{"compound": "Ca5Tl4Sn", "space_group": "P4/mmm", "method": "MACE-MPA-0 (machine-learned potential)", "remark": "without LO-TO splitting", "highest-frequency Γ mode without LO–TO splitting [cm⁻¹]": 147}
{"compound": "AlB2-type HfB2", "space_group": "P6/mmm", "system": "+3% uniaxial strain along [0001], other dimensions held", "method": "CHGNet 0.3.0 (machine-learned potential)", "remark": "without LO-TO splitting", "highest-frequency Γ mode without LO–TO splitting [cm⁻¹]": 629}
{"compound": "K3SbO4", "space_group": "Imm2, no. 44", "method": "SevenNet-l3i5+D3(BJ) (machine-learned potential)", "remark": "without LO-TO splitting", "highest-frequency Γ mode without LO–TO splitting [cm⁻¹]": 748}
{"compound": "NbTl2O3F", "space_group": "I4mm, no. 107", "method": "SevenNet-0 (machine-learned potential)", "remark": "without LO-TO splitting", "highest-frequency Γ mode without LO–TO splitting [cm⁻¹]": 712}
{"compound": "CoFeIr8", "space_group": "Cmmm, no. 65", "method": "MACE-MPA-0 (machine-learned potential)", "remark": "without LO-TO splitting", "highest-frequency Γ mode without LO–TO splitting [cm⁻¹]": 228}
{"compound": "NiPtFe2N", "space_group": "P4/mmm, no. 123", "method": "MACE-MPA-0 (machine-learned potential)", "remark": "without LO-TO splitting", "highest-frequency Γ mode without LO–TO splitting [cm⁻¹]": 443}
{"compound": "Al4CoNi", "space_group": "P3m1, no. 156", "method": "PET-OMat-S (machine-learned potential)", "remark": "without LO-TO splitting", "highest-frequency Γ mode without LO–TO splitting [cm⁻¹]": 360}
{"compound": "Zr3Ni4Ge4", "space_group": "Immm", "method": "PET-OMat-S (machine-learned potential)", "remark": "without LO-TO splitting", "highest-frequency Γ mode without LO–TO splitting [cm⁻¹]": 277}
{"compound": "LaAgF4", "space_group": "P4/mmm", "method": "DFT (r2SCAN)", "remark": "without LO-TO splitting", "highest-frequency Γ mode without LO–TO splitting [cm⁻¹]": 377}
{"compound": "MoNb3Hf2C4", "space_group": "P3m1, no. 156", "method": "PET-OMat-S (machine-learned potential)", "remark": "without LO-TO splitting", "highest-frequency Γ mode without LO–TO splitting [cm⁻¹]": 631}
{"compound": "Ag8In2SnPbSb4", "space_group": "Cmmm", "method": "SevenNet-l3i5 (machine-learned potential)", "remark": "without LO-TO splitting", "highest-frequency Γ mode without LO–TO splitting [cm⁻¹]": 128}
{"compound": "AlAg2BaTe4", "space_group": "I-42m, no. 121", "method": "PET-MAD-S 1.6 (machine-learned potential)", "remark": "without LO-TO splitting", "highest-frequency Γ mode without LO–TO splitting [cm⁻¹]": 304}
{"compound": "Co3NiS6", "space_group": "R-3", "method": "PET-OMat-S (machine-learned potential)", "remark": "without LO-TO splitting", "highest-frequency Γ mode without LO–TO splitting [cm⁻¹]": 366}
{"compound": "Ti2Ta5W", "space_group": "P-4m2, no. 115", "method": "MACE-MPA-0 (machine-learned potential)", "remark": "without LO-TO splitting", "highest-frequency Γ mode without LO–TO splitting [cm⁻¹]": 204}
{"compound": "HgBe2SeTe2", "space_group": "C222", "method": "MACE-MPA-0 (machine-learned potential)", "remark": "without LO-TO splitting", "highest-frequency Γ mode without LO–TO splitting [cm⁻¹]": 451}
{"compound": "hanawaltite (Hg7O3Cl2)", "method": "DFT (PBEsol)", "remark": "without LO-TO splitting", "highest-frequency Γ mode without LO–TO splitting [cm⁻¹]": 563}
{"compound": "Pt6PdCoGe4", "space_group": "Pm, no. 6", "method": "SevenNet-0 (machine-learned potential)", "remark": "doubtful: it relaxed to a cell whose proportions differ from the given one's by over 8%; without LO-TO splitting", "highest-frequency Γ mode without LO–TO splitting [cm⁻¹]": 243}
{"compound": "SnInAu", "space_group": "C2/m, no. 12", "method": "DFT (PBEsol)", "remark": "without LO-TO splitting", "highest-frequency Γ mode without LO–TO splitting [cm⁻¹]": 147}
{"compound": "CdHgSSe", "space_group": "P3m1", "system": "-0.8% biaxial strain in the (0001) plane", "method": "MACE-MPA-0 (machine-learned potential)", "remark": "without LO-TO splitting", "highest-frequency Γ mode without LO–TO splitting [cm⁻¹]": 226}
{"compound": "TaSSe", "system": "two-dimensional crystal, +3% uniaxial strain along the shortest lattice vector", "method": "DFT (PBEsol)", "remark": "without LO-TO splitting", "highest-frequency Γ mode without LO–TO splitting [cm⁻¹]": 359}
{"compound": "AlNi2Mg", "space_group": "P63/mmc, no. 194", "method": "EAM (force field)", "remark": "without LO-TO splitting", "highest-frequency Γ mode without LO–TO splitting [cm⁻¹]": 332}
{"compound": "C10H10Cl2CdN6O2", "space_group": "P-1, no. 2", "method": "rVV10", "remark": "without LO-TO splitting", "highest-frequency Γ mode without LO–TO splitting [cm⁻¹]": 3432}
{"compound": "Sc2CdCs4Cl12", "space_group": "R-3m, no. 166", "method": "PET-OMAD-S (machine-learned potential)", "remark": "without LO-TO splitting", "highest-frequency Γ mode without LO–TO splitting [cm⁻¹]": 358}
{"compound": "BaCu2Ge", "space_group": "P63/mmc", "method": "SevenNet-l3i5 (machine-learned potential)", "remark": "without LO-TO splitting", "highest-frequency Γ mode without LO–TO splitting [cm⁻¹]": 197}